First-principles data

| crystal | space group | system | theory | remark | result |
|---|---|---|---|---|---|
| reaction CHCHCHC* + O* → CCHCHC* + OH* on the Ru(10-11) surface | - | - | r2SCAN+rVV10//rev-vdW-DF2 | not checked against measurements | reaction energy at infinite separation of the adsorbed species 0.08 eV |
| clean (110) surface of tungsten | - | reaction Ru(EtCp)2 → C14H17Ru* + H* (by C-H scission; Ru(EtCp)2 = bis(ethylcyclopentadienyl)ruthenium), lateral cell area: 1.13 nm² | rev-vdW-DF2//r2SCAN+rVV10 | r2SCAN+rVV10 missed its lab check on barriers; crowded by its periodic images; the adsorbed molecule has a nearly broken bond | reaction barrier from the adsorbed state 0.36 eV |
| loss of one H atom from adsorbed C2H5 to the Al/Ir-terminated IrAl(110) surface, leaving CH3CH* and H* | - | - | RPBE//rev-vdW-DF2 | - | Ea from the adsorbed reactant 0.54 eV |
| bare Mo(110) | - | reaction [C4H9S]* + Ru(tmm)(CO)3 → [C4H9S]Ru(tmm)(CO)2* + CO (Ru(tmm)(CO)3 = tricarbonyl(trimethylenemethane)ruthenium) at a full inhibitor layer of butanethiol (bound by BuSH → C4H9S* + ½ H2; 5.9 per nm²), 1.54 nm² cell, gas at 10 Pa | transition-state theory on optB88-vdW//r2SCAN+rVV10 | not checked against measurements; from a constrained structure, not a true saddle; other bonds change too; with estimated vibrations | log10 of the forward rate constant from the adsorbed state (s⁻¹) at 250 °C -25.8 |
| gas-phase reaction [InCl2I]2 → 2 InCl2I | - | - | ωB97M(2)//PBE0-D3(BJ) | - | enthalpy change of dissociation at 298 K 125.8 kJ/mol |
| Al3V intermetallic | I4/mmm | Al-rich by 0.2 at.%, D0_22 phase | r2SCAN + transition-state theory with r2SCAN vibrations | this method missed its lab check on diffusion in compounds; a lower path may exist | Arrhenius activation energy of the basal-plane mass-transport diffusion coefficient of Al (not the tracer coefficient) at 300 °C 3.21 eV; log10 D of Al (D in cm²/s, net transport, not tracer) at 100 °C, perpendicular to the c axis -43.6; log10 D of Al (D in cm²/s, net transport, not tracer) at 300 °C, perpendicular to the c axis -28.4; log10 D of Al (D in cm²/s, net transport, not tracer) at 400 °C, perpendicular to the c axis -24.2; D0 of Al for net transport (not tracer), ⟂ c 0.6 cm²/s; activation volume of the non-tracer, net-transport diffusivity of Al within the ab plane 1.18 atomic volumes |
| the reaction SiO* → O* + Si* on Si-terminated NiSi2(111) | - | - | harmonic transition-state theory on rev-vdW-DF2 | this method missed its lab check on barriers | log10(k1/s⁻¹), forward step, T = 200 °C -3.6; log10(k1/s⁻¹), forward step, T = 300 °C -0.6; log10(k1/s⁻¹), forward step, T = 400 °C 1.5; log10 kb (s⁻¹ per site, unit coverages) at 300 °C 7.9; log10 γ at 300 °C, γ = reaction probability per gas-surface collision 0.0 |
| SiH2* dissociation to SiH* + H* at the (111) surface of rhodium | - | - | harmonic transition-state theory on optB88-vdW//rev-vdW-DF2 | the same calculation in rev-vdW-DF2 missed its lab check on barriers; further bonds break past the saddle | log10 kb (s⁻¹ per site, unit coverages) at 300 °C 9.2 |
| a-Si3N4 surface bearing 4.3 NH2 groups and 4.3 NH groups per nm² | - | reaction RuO4 → RuO4* (in which the surface's Si-N bond parts) at a full inhibitor layer of pivalic acid (bound by tBuCOOH + NH2* → C5H9O2* + NH3; 3.4 per nm²), at a gas pressure of 10 Pa, in a 1.16 nm² simulation cell | transition-state theory on optB88-vdW//r2SCAN+rVV10 | not checked against measurements; a structure isn't fully relaxed; from a constrained structure, not a true saddle; its edge-sharing tetrahedra may be unusually reactive; its electronic state is in doubt; one patch of a glass that a learned potential made; other bonds change too; the slab has a lower form; with estimated vibrations | log10 of the forward rate constant from the adsorbed state (s⁻¹) at 250 °C -28.6 |
| gaseous ZnMe(OiPr) | - | name: isopropoxo(methyl)zinc | binary-encounter-Bethe (BEB) theory on Hartree-Fock orbitals with an ωB97M-V threshold | not checked against measurements | total electron ionization cross section at 10 eV 0.104 Å²; total electron ionization cross section at 12 eV 0.501 Å²; total electron ionization cross section at 15 eV 1.63 Å²; total electron ionization cross section at 20 eV 4.77 Å²; total electron ionization cross section at 30 eV 9.53 Å²; total electron ionization cross section at 50 eV 13.8 Å² |
| Sc(cyclo[CCHCHCHCH]) adsorbed on Al/Sc-terminated Al3Sc(111) precovered with 13.8 Al per nm² | - | simulation cell of 1.16 nm² in the surface plane | r2SCAN+rVV10//rev-vdW-DF2 | the same calculation in rev-vdW-DF2 missed its lab check on clean surfaces; the surface itself rearranges | formation energy relative to Sc(s), CH4(g) and H2(g) 4.97 eV; ΔE_ads relative to the clean surface (positive = weaker adsorption) 0.27 eV |
| isolated neutral C–Zr atom pair | - | minimum-energy electronic state among those found | scalar-relativistic r2SCAN | - | energy of the next electron configuration found above the lowest at 0.5 Å separation 0.35 eV; energy of the next electron configuration found above the lowest at 0.6 Å separation 0.11 eV; energy of the next electron configuration found above the lowest at 0.7 Å separation 0.17 eV; energy of the next electron configuration found above the lowest at 0.8 Å separation 0.42 eV; energy of the next electron configuration found above the lowest at 0.9 Å separation 0.61 eV; energy of the next electron configuration found above the lowest at 1 Å separation 0.17 eV |
| the reaction SiN* → N* + Si* on Ru/Si-terminated CsCl-type RuSi(110) | - | - | optB88-vdW//rev-vdW-DF2 | the same calculation in rev-vdW-DF2 missed its lab check; the saddle has no imaginary mode on a rigid slab | Ea from the adsorbed reactant 1.20 eV |
| Ir | Fm-3m | bound vacancy–phosphorus pair, exposed to P2 gas at 1 bar, equilibrium vacancy population, compound formation suppressed | DFT (r2SCAN) | not checked against measurements | log₁₀ ceq (dissolved P atoms per host atom, T = 100 °C) -7.5; log₁₀ ceq (dissolved P atoms per host atom, T = 400 °C) -5.5; log₁₀ ceq (dissolved P atoms per host atom, T = 800 °C) -4.5 |
| 3C-SiC | F-43m | Sr incorporated on the C sublattice (Sr_C), using elemental reference phases for the atomic chemical potentials | hybrid DFT (HSE06) | not checked against measurements | defect formation energy at the valence band maximum (q = +4) 6.50 eV; defect formation energy at the valence band maximum (q = +3) 7.34 eV; defect formation energy at the valence band maximum (q = +1) 9.77 eV |
| hydroxylated m-ZrO2(-111) with 4.5 bridging OH/nm² | - | H2O adsorbed on a full inhibitor layer of butylphosphonic acid (bound by BuPO3H2 + OH* → PC4H10O3* + H2O; 4.5 per nm²), lateral cell area: 1.33 nm² | transition-state theory on ωB97M-V//r2SCAN+rVV10 | r2SCAN+rVV10 missed its lab check on layers' densities and losses; the reference surface relaxed to a lower form | activation energy for molecular desorption from the Arrhenius equation at 250 °C 0.29 eV; decadic logarithm of the molecular desorption rate constant in s⁻¹ at 150 °C 11.4; decadic logarithm of the molecular desorption rate constant in s⁻¹ at 250 °C 12.1; decadic logarithm of the molecular desorption rate constant in s⁻¹ at 350 °C 12.5; decadic logarithm of the molecular desorption rate constant in s⁻¹ at 450 °C 12.8 |
| zinc-blende SiGe | - | P-vacancy pair (P_Ge–V_Si), an ordered alloy, charge -1, spin 1, about C3v symmetry, nucleus: Si with 4 Ge at 2.40 to 2.41 Å, 6.23 Å from the atom with the most spin, mean of 6 alike | hybrid DFT (HSE06) | the ground state is unsure; the isotropic part lacks core polarization | ²⁹Si A-tensor principal component of least magnitude -3.98 MHz; ²⁹Si principal hyperfine coupling constant (intermediate in magnitude) -4.12 MHz; largest-magnitude principal value of the ²⁹Si hyperfine tensor -7.44 MHz |
| N on O's site in amorphous InGaZnO4 of low density (4.75 g/cm³) | - | at an O site originally bonded to Ga at 1.88 Å, Zn at 2.01 Å, In at 2.26 Å, In at 2.45 Å | HSE06 (relaxed in HSE06) | a learned potential made the glass; not checked against measurements, and a related check on crystals missed; one site in one model | O vacancy filling energy relative to ½N2 (q = 0 empty, q = -1 filled, EF at the CBM, negative if exothermic) -0.67 eV; O vacancy filling energy relative to ½N2 (q = +2 empty, q = -1 filled, EF at the CBM, negative if exothermic) -0.85 eV |
| gaseous AlH2(NCO) | - | name: dihydrido(isocyanato)aluminium | binary-encounter-Bethe (BEB) theory on Hartree-Fock orbitals with an ωB97M-V threshold | not checked against measurements | total electron ionization cross section at 12 eV 0.137 Å²; total electron ionization cross section at 15 eV 0.843 Å²; total electron ionization cross section at 20 eV 2.42 Å²; total electron ionization cross section at 30 eV 4.93 Å²; total electron ionization cross section at 50 eV 6.99 Å²; total electron ionization cross section at 70 eV 7.51 Å² |
| ZB Al0.83Sc0.17N containing 12.5% indium (cation basis) | - | σ = 0, single SQS configuration, Al34Sc8In6N48 | DFT (PBEsol) | not checked against measurements | a-axis lattice constant 4.527 Å |
| cubic BN | - | Mo incorporated on the B sublattice (Mo_B), using elemental reference phases for the atomic chemical potentials | hybrid DFT (HSE06) | a hybrid suits this metal reservoir poorly; not checked against measurements | defect formation energy E^f for a mid-gap Fermi level 10.35 eV; q minimizing the formation energy E_f(q) at EF = Eg/2 above the VBM 1 e; defect formation energy at the valence band maximum (q = +2) 6.93 eV; defect formation energy at the valence band maximum (q = +1) 7.46 eV; defect formation energy at the valence band maximum (q = 0) 11.17 eV; defect formation energy at the valence band maximum (q = -1) 16.50 eV |
| the gas-phase ion-pair formation e⁻ + PtO(OH)2 → PtO(OH)⁺ + OH⁻ + e⁻ | - | - | CCSD(T)//ωB97X-D3(BJ) | not checked against measurements; some of this molecule's thresholds have a large triples correction | thermochemical onset at 0 K 9.97 eV |
| amorphous indium gallium oxide with an atomic In:Ga ratio of 2:1 | - | In atom (neighbours O at 2.12, 2.12, 2.13, 2.21 and 2.21 Å; nearest metal In at 3.15 Å; 2.12 Å from the defect) at an O vacancy (charge +1; the missing O was bonded to 2 In and 1 Ga; nearest metals In at 1.8 Å, In at 2.1 Å, Ga at 2.6 Å, Ga at 3.2 Å and Ga at 3.4 Å) | HSE06 on r2SCAN geometries | a learned potential made the glass; this form is never the stable one in HSE06 | atomic s spin population ρs in the PAW sphere 0.017 electrons; p-orbital spin population in the atom's PAW sphere 0.023 electrons; net spin of d character in the atom's projector augmented-wave sphere 0.011 electrons |
| hydroxylated α-Al2O3(0001) surface with 15.3 bridging OH groups per nm² | - | surface O atom (bonded to Al, and to P of the adsorbate; accepting an H bond from O; 0.3 Å above the adsorbate-free surface's top heavy atom) beside reacted PCl3 (split into Cl2P (on O) and HCl (with H from the slab, with no bond to the surface)), areal coverage of 0.73 per square nanometer | HSE06 ΔSCF on r2SCAN+rVV10 geometries | its lab check passed, but had no case like this; other products may be lower | O 1s BE (vs. E_vac of the adsorbate-free surface, one-point calibration to experiment) 535.88 eV; O 1s chemical shift referenced to the substrate's own O 1s line 1.72 eV |
| regular network Hf-O bond near the interface of a-InGaZn4O7 with an a-HfO2 overlayer | - | 0.9 Å into the amorphous HfO2 from interface 1, total charge 0, reaction: Hf-O + H2 → Hf-H + H-O | RPBE | one path at one site in one model; the reactants have a lower arrangement; not checked against measurements | forward barrier height 0.26 eV; ΔE_rxn -0.53 eV |
| NH-decorated oxygen vacancy close to the a-SiO2/a-InGaZnO4 interface in model 2 | - | 1.3 Å from interface 2 on the amorphous InGaZnO4 side | DFT (r2SCAN) | one site in one model; a metastable level in HSE06; the glass itself may hold the carrier; includes a wider rearrangement of the stack; its depth differs with its charge; the same calculation in HSE06 missed its lab check | (+2/+1) charge transition level above the VBM of amorphous InGaZnO4 0.65 eV |
| Si44N62H26 supercell representing amorphous SiN:H with 20 at% H | - | reaction Si-N + H2 → Si-H + H-N of one molecule with one Si-N bond, one bond chosen for a low-lying TS, d(Si–N) = 1.88 Å, ∠Si–N–Si = 119° and 129° from this bond, 4 N on the attacked Si, 3 Si on the leaving N | r2SCAN on r2SCAN+rVV10 geometries | barely checked against measurements; the glass is a bond-switching model; probably about 0.2 eV too low, to judge by coupled cluster on molecules | activation energy relative to the molecule's lowest-energy state next to the bond 0.98 eV |
| wurtzite ZnO with Si on 2.08% of the cation sites and compensating vacancies on 2.08% of the cation sites | - | stress-free, one quasi-random Zn46SiO48 cell | DFT (PBEsol) | the same calculation in r2SCAN+rVV10 missed its lab check | electronic dielectric constant in the basal plane 5.08; extraordinary component of the high-frequency dielectric tensor, E ∥ c 5.17 |
| short-circuited Mo(110)/Hf0.5Zr0.5O2(001)/Mo(110) capacitor with a polar Pca2_1 film | - | 8 cation planes thick, ordered alloy, bcc Mo strained to fit the film, abrupt single-domain model, polarization counted from cubic fluorite, polarized from bottom to top, with one O vacancy in the outermost layer at the top interface, one per 79 Å², neutral cell, planes counted from the interface that the polarization points away from | r2SCAN+rVV10 | not checked against measurements | defect-induced band shift in cation layer 1 with respect to the Fermi level 0.01 eV; defect-induced band shift in cation layer 2 with respect to the Fermi level 0.04 eV; defect-induced band shift in cation layer 3 with respect to the Fermi level 0.06 eV; defect-induced band shift in cation layer 4 with respect to the Fermi level 0.08 eV; defect-induced band shift in cation layer 5 with respect to the Fermi level 0.09 eV; defect-induced band shift in cation layer 6 with respect to the Fermi level 0.08 eV |
| NiCl2(10-14) | - | reaction Ni(dmae)2* → Ni vacancy + Ni(dmae)2(g) (dmae = 2-dimethylaminoethoxide) at a top Ni atom (originally bonded to 5 Cl), lateral cell area of 1.44 nm² | RPBE//r2SCAN+rVV10 | not checked against measurements; another spin state is close in energy | energy change on desorption of the etch product 0.71 eV |
| SiO2 on (110)-oriented Si | - | O atom (bonded to 2 Si at 1.61 to 1.67 Å with an angle of 137°; 3.3 Å from the defect's centre; 0.4 Å into the amorphous SiO2 from the interface) at a Si dangling bond (backed by three Si, a centre of the Pb family) (charge -1; 0.6 Å into the Si from the interface) in a stack | r2SCAN ΔSCF on HSE06 geometries | atoms' shifts narrowly missed their lab check; one small model of the interface | O 1s BE shift (reference: mean peak position inside the amorphous SiO2, defect absent) -1.57 eV |
| In-doped wurtzite AlN with In on 25% of cation sites, confined to alternate (0001) planes | - | σ = 0, Al36In12N48 supercell, monodomain | DFT (PBEsol) | the same calculation in r2SCAN+rVV10 missed its lab check | piezoelectric coefficient d33 5.1 pm/V; piezoelectric coefficient d31 -2.5 pm/V; piezoelectric coefficient d15 -4.7 pm/V; effective piezoelectric coefficient d33,f of a clamped film along c 3.59 pm/V |